DFT results

When GaFeV2N [No. 123] is calculated with GGA-PBEsol, the frequency of the lowest Γ-point optical mode (negative values denote imaginary frequencies) is 100.2 cm^-1. When Pb2TiBaO6 [No. 99] is calculated with MACE-MPA-0 (machine-learned potential), the frequency of the lowest Γ-point optical mode (negative values denote imaginary frequencies) is -73.75 cm^-1. We ran GGA-PBEsol on In2Ni2Sr [No. 12] and found that its frequency of the lowest Γ-point optical mode (negative values denote imaginary frequencies) is 97.41 cm^-1. We ran GGA-PBEsol on alpha-UH2O4 and found that its frequency of the lowest Γ-point optical mode (negative values denote imaginary frequencies) is 56.89 cm^-1, its ⟨ε∞⟩ is 4.382 and its n_avg (long-wavelength limit, mean over directions) is 2.093. Measurements on UH2O4 (β, Pbca) find a refractive index of 1.78 (at 589 nm, greatest principal value).